Crystal  Symmetry  Functional  Remark  Energy relative to the composition-weighted average of La3CuAl3Si2 and La3AuAl3Si2 in their P-62m forms [meV per atom]
La6CuAuAl6Si4  P-62m  vdW-DF-cx  doubtful: it includes the strain energy of another functional's geometry  -1.291